Simulation summary

crystal & space group & method & result \\
\hline
CrN$_{4}$Nb$_{2}$W & No. 42 & optB88-vdW & density of states within about 0.4 eV of the Fermi energy 0.327 states/eV per atom; degree of spin polarisation around E$_{F}$ 28.88 %; largest local spin magnetic moment μ$_{spin}$ 1.381 μB \\
W2Sn2S3Se5 & Pm & DFT-PBE & density of states within about 0.4 eV of the Fermi energy 0.379 states/eV per atom \\